DFT results

| formula | symmetry | system | theory | remark | result |
|---|---|---|---|---|---|
| Co | P6₃/mmc | random distribution of Si on the Co sublattice, 12.0 per 100 lattice sites, begun with parallel moments, atoms at rest, averaged over directions, two spin channels in parallel | LDA + Kubo-Greenwood on PBEsol geometries | not checked against measurements; spin mixing could raise it | residual resistivity 46.4 μΩ cm; residual resistivity per defect concentration 3.9 μΩ cm per % of sites |
| PtSi | Pnma | randomly placed Pt vacancies, 3.0 per 100 lattice sites, or 6% of the Pt sites, atoms at rest, averaged over directions | LDA + Kubo-Greenwood on PBEsol geometries | not checked against measurements; the perfect host distorts too; part may come from the host's own distortion | residual resistivity 86.6 μΩ cm; residual resistivity per defect concentration 29 μΩ cm per % of sites |
| Al₃Ni₂ | P-3m1 | anti-site disordering, long-range order parameter 0.90, where 1 is ordered and 0 random, atoms at rest, averaged over directions | LDA + Kubo-Greenwood on PBEsol geometries | not checked against measurements | residual resistivity 38.5 μΩ cm |
| Ta | Im-3m | random distribution of Si on the Ta sublattice, 6.0 per 100 lattice sites, atoms at rest, averaged over directions | r2SCAN + Kubo-Greenwood on PBEsol geometries | not checked against measurements | residual resistivity 32.2 μΩ cm; residual resistivity per defect concentration 5.4 μΩ cm per % of sites |
| AlMo₃ | Pm-3n | random distribution of Mo on the Al sublattice, 3.1 per 100 lattice sites, or 12% of the Al sites, atoms at rest, averaged over directions | LDA + Kubo-Greenwood on PBEsol geometries | not checked against measurements | residual resistivity 87.3 μΩ cm; residual resistivity per defect concentration 28 μΩ cm per % of sites |
| HfN | Fm-3m | random distribution of O on the N sublattice, 5.8 per 100 lattice sites, or 12% of the N sites, atoms at rest, averaged over directions | LDA + Kubo-Greenwood on PBEsol geometries | not checked against measurements | residual resistivity 12.7 μΩ cm; residual resistivity per defect concentration 2.2 μΩ cm per % of sites |
| Cu | Fm-3m | randomly placed interstitial N atoms, 5.8 per 100 lattice sites, atoms at rest, averaged over directions | PBEsol + Kubo-Greenwood | not checked against measurements | residual resistivity 60.1 μΩ cm; residual resistivity per defect concentration 10 μΩ cm per % of sites |
| NbSi2 | P6222 | randomly placed Nb vacancies, 12.2 per 100 lattice sites, or 37% of the Nb sites, atoms at rest, averaged over directions | LDA + Kubo-Greenwood on PBEsol geometries | not checked against measurements | residual resistivity 199 μΩ cm; residual resistivity per defect concentration 16 μΩ cm per % of sites |
| CaAl₄ | I4/mmm | anti-site disordering, long-range order parameter 0.00, where 1 is ordered and 0 random, atoms at rest, averaged over directions | r2SCAN + Kubo-Greenwood on PBEsol geometries | not checked against measurements; the lattice partly rebuilt itself on relaxing; a cell changed shape, which a film might not allow | residual resistivity 92.1 μΩ cm |
| non-crystalline Ti₂₀Si₈₀ | - | melt-quenched, atoms at rest | r2SCAN + Kubo-Greenwood on PBEsol geometries | this method missed its lab check on glasses; such Si-rich glasses come out far too low; a learned potential made the glass | residual resistivity 146 μΩ cm |
| non-crystalline Ir₈₀C₂₀ | - | melt-quenched, atoms at rest | LDA + Kubo-Greenwood on PBEsol geometries | the same calculation in r2SCAN missed its lab check on glasses; some light atoms bonded to each other; not fully relaxed; a learned potential made the glass | residual resistivity 114 μΩ cm |
| TiC | Fm-3m | vacancies created by randomly removing Ti atoms, 5.8 per 100 lattice sites, or 12% of the Ti sites, atoms at rest, averaged over directions | r2SCAN + Kubo-Greenwood on PBEsol geometries | not checked against measurements; many defects may have changed form on relaxing; some light atoms bonded to each other | residual resistivity 144 μΩ cm; residual resistivity per defect concentration 25 μΩ cm per % of sites |